r²SCAN predicts that a Ga atom (bonded to 4 O; 3.51 Å from the defect) at interstitial H (charge -1; as a hydroxyl; nearest metals Ga at 2.4 Å, In at 2.5 Å, Zn at 2.6 Å, In at 2.6 Å and Ga at 3.5 Å) in InGaZnO<sub>4</sub> (amorphous, quench rate = 3 K/ps) (remark: not checked against measurements; a learned potential made the glass; metals trap two of the electrons, and in HSE06 such forms are almost never as stable as charge +1; includes a lasting rearrangement of the glass; without the cell's charged background, about 0.2 eV higher per unit of positive charge; with the core hole its sign may differ) has an initial-state chemical shift of the Ga 1s binding energy from its mean in the defect-free film of 0.44 eV and a Ga 1s binding energy shift in the initial-state approximation, relative to the same atom without the defect of 0.29 eV.

r²SCAN predicts that a Ga atom (bonded to 5 O; 2.51 Å from the defect) at interstitial H (charge +1; as a hydroxyl; nearest metals Ga at 2.4 Å, Ga at 2.5 Å, Ga at 2.7 Å, Ga at 3.1 Å and Ga at 3.3 Å) in Ga<sub>2</sub>O<sub>3</sub> in the amorphous phase (remark: not checked against measurements; a learned potential made the glass; includes a lasting rearrangement of the glass; without the cell's charged background, about 0.2 eV higher per unit of positive charge; with the core hole its sign may differ) has an initial-state chemical shift of the Ga 1s binding energy from its mean in the defect-free film of 0.29 eV and a Ga 1s binding energy shift in the initial-state approximation, relative to the same atom without the defect of 0.21 eV.

r²SCAN predicts that a Ga atom (bonded to 5 O; to 4 O without the defect; 2.54 Å from the defect) at interstitial H (charge +1; as a hydroxyl; nearest metals Ga at 2.5 Å, Zn at 2.6 Å, In at 2.7 Å, In at 2.9 Å and In at 3.1 Å) in amorphous In-Ga-Zn-O (In:Ga:Zn = 3:1:1) (remark: not checked against measurements; a learned potential made the glass; without the cell's charged background, about 0.2 eV higher per unit of positive charge; with the core hole its sign may differ) has an initial-state chemical shift of the Ga 1s binding energy from its mean in the defect-free film of 0.51 eV and a Ga 1s binding energy shift in the initial-state approximation, relative to the same atom without the defect of 0.11 eV.

r²SCAN predicts that a Ga atom (bonded to 6 O; 3.96 Å from the defect) at an O vacancy (charge 0; the missing O was bonded to 1 In and 2 Ga; nearest metals Ga at 1.2 Å, In at 1.9 Å, Ga at 2.1 Å, Ga at 3.3 Å and Zn at 3.4 Å) in amorphous In-Ga-Zn-O (In:Ga:Zn = 2:1:2) (remark: not checked against measurements; a learned potential made the glass; it may ionize in a larger cell; with the core hole its sign may differ) has an initial-state chemical shift of the Ga 1s binding energy from its mean in the defect-free film of -0.01 eV and a Ga 1s binding energy shift in the initial-state approximation, relative to the same atom without the defect of 0.09 eV.